Mo3B2 (P4/mbm), (100) surface, 12.1 Å film; PBE; surface energy σ 3.03 J m⁻²
Fe3NiP2 (Pmn21), (1 0 0) facet, 3.5 Å thin film; WC (remark: doubtful: it includes the strain energy of another functional's geometry); surface energy σ 2.34 J m⁻²
anti-CdCl2-type caesium oxide, (11-20) facet, 10.3 Å thin film; LDA (remark: doubtful: it includes the strain energy of another functional's geometry); surface energy σ 0.28 J m⁻²
ZrNbC2 (R-3m), (11-20) facet, 8.0 Å thin film; MACE-MPA-0 (machine-learned potential); surface energy σ 2.86 J m⁻²
TaMo (Cmmm), (100) surface, 6.5 Å film; PET-OMAD-S (machine-learned potential); surface energy σ 3.40 J m⁻²
Co2PtAl (I4/mmm), (1 0 0) facet, 9.1 Å thin film; PET-OMat-S (machine-learned potential); surface energy σ 2.05 J m⁻²
trigonal Te (P3221), (10-11) surface, 8.4 Å film; PET-MAD-S 1.6 (machine-learned potential); surface energy σ 0.31 J m⁻²
ferruccite (NaBF4) (Cmcm), (001) surface, 10.4 Å film; PBE; surface energy σ 0.13 J m⁻²
AlBN2 (P3m1), (11-20) surface, 7.2 Å film; vdW-DF (remark: doubtful: it includes the strain energy of another functional's geometry); surface energy σ 1.26 J m⁻²
YGa2 (P6/mmm), (11-20) surface, 10.6 Å film; PET-OMAD-S (machine-learned potential); surface energy σ 1.23 J m⁻²
wurtzite GaAs (P63mc), (10-10) surface, 13.7 Å film; PET-OMAD-S+D3(BJ) (machine-learned potential); surface energy σ 0.86 J m⁻² [lab value: GaAs (F-43m): surface energy 0.76 J/m² ((110) face, fracture surface energy)]
ZrTa5C6 (C2/m), (100) surface, 9.6 Å film; PET-MAD-S 1.6 (machine-learned potential); surface energy σ 3.71 J m⁻²
TiMoC (I-4m2), (1 0 0) facet, 4.2 Å thin film; SevenNet-0 (machine-learned potential); surface energy σ 2.05 J m⁻²
Pb3SSeTe (P3m1), (11-20) facet, 8.7 Å thin film; PBEsol; surface energy σ 0.34 J m⁻²
ordered AlP0.4As0.6 (I-4m2), (1 0 0) facet, 4.0 Å thin film; PET-MAD-S 1.6 (machine-learned potential); surface energy σ 0.72 J m⁻²
CrMoCN (P3m1), (11-20) facet, 5.6 Å thin film; r2SCAN (remark: doubtful: it includes the strain energy of another functional's geometry); surface energy σ 2.45 J m⁻²